First-principles data

1. diffusive transport of silicon along the Rh(111)/TiN(111) coincidence interface (TiN terminated by N), matched at 16:13 surface cells, rotated by 13.9°, TiN strained by -0.4% and -0.4%: r2SCAN (remark: this method missed its lab check; an idealized interface) ΔE_sub of Si relative to the most stable Si state there 0.00 eV, E(Si_Rh + V_Rh pair) − E(most stable Si state there) 0.36 eV
2. Si diffusion along the coherent interface of W(001) with TiN(001), matched at 1:1 surface cells, rotated by 0°, TiN strained by 5.9% and 5.9%: PBEsol (remark: the same calculation in r2SCAN missed its lab check; an idealized interface) ΔE_sub of Si relative to the most stable Si state there 0.00 eV, E(Si_W + V_W pair) − E(most stable Si state there) 3.18 eV